Computed values

| Crystal | System | Method | Remark | Infrared intensity (per cell, field normal to the surface) [km/mol] |
|---|---|---|---|---|
| β-Si3N4(10-10) with 4.5 NH2 and 4.5 NH per nm² | band of the antisymmetric N-H stretch of hydrogen-bonded NH2 bonded to Si (4 modes per cell) at the reacting site before the step N-H* + Hf(NMe2)4 → N-Hf(NMe2)3* + HNMe2, 1.3 nm² cell | r2SCAN+rVV10 | not checked against measurements | 0.1 |